Within DFT-LDA, Cs2I6NaV (space group P-3m1, trigonal) (under +3% shear between [1-100] and [0001]) is found to have a magnetic moment per atom of 0.20 μB per atom.